DFT results

Crystal & Space group & System & Method & Remark & Result \\
\hline
InGaZnO$_{4}$ & P2/m, #10 & Al$_{Ga}$–F$_{i}$ pair, row-wise ordering of Ga and Zn, pseudo-C1 defect with charge q = +2 and electron spin S = 3/2 & r²SCAN on HSE06 geometries & - & net spin on all the Al atoms -0.01 electrons; net spin on all the F atoms 0.03 electrons; net spin on all the Ga atoms -0.04 electrons; net spin on all the In atoms -0.01 electrons; net spin on all the O atoms 2.92 electrons; net spin on all the Zn atoms 0.11 electrons \\
θ-Al$_{2}$O$_{3}$ & C2/m, #12 & V$_{O}$ center, defect charge +1, S = 1/2, O position (3 × Al, d$_{avg}$ = 1.83 Å), ~Cs point symmetry & HSE06 & this charge is never the stable one & net spin on all the Al atoms 0.69 electrons; net spin on all the O atoms 0.31 electrons \\
α-quartz SiO2 & P3221 & Al on Si's site next to C on Si's site, charge 0, spin 1/2, about C1 symmetry & PBEsol on HSE06 geometries & - & net spin on all the Al atoms 0.00 electrons; net spin on all the C atoms 0.00 electrons; net spin on all the O atoms 1.01 electrons; net spin on all the Si atoms -0.01 electrons \\
AlN & - & Cl$_{N}$ center, Q = +1, S = 1/2, point group ~Cs & PBEsol on HSE06 geometries & - & net spin on all the Al atoms 0.62 electrons; net spin on all the Cl atoms 0.00 electrons; net spin on all the N atoms 0.38 electrons \\
4H-SiC & P6$_{3}$mc, #186 & Al$_{Si}$–H$_{i}$ pair, 4H, Si(k) site, q = -1, S = 1/2, approx. Cs symmetry & PBEsol on HSE06 geometries & this charge is never the stable one & net spin on all the Al atoms 0.01 electrons; net spin on all the C atoms 0.37 electrons; net spin on all the H atoms 0.42 electrons; net spin on all the Si atoms 0.21 electrons \\
Si$_{2}$N$_{2}$O & Cmc2$_{1}$, #36 & Al$_{Si}$–H$_{i}$ pair, q = -1, S = 1/2, approximately C1 symmetry & DD-PBE0 on HSE06 geometries & this charge is never the stable one & net spin on all the Al atoms 0.00 electrons; net spin on all the H atoms 0.85 electrons; net spin on all the N atoms 0.10 electrons; net spin on all the O atoms 0.05 electrons; net spin on all the Si atoms 0.00 electrons \\